[r2SCAN] O diffusion in bulk Mo (remark: this method missed its lab check): substitutional oxygen energy relative to the most stable oxygen state there = 0.33 eV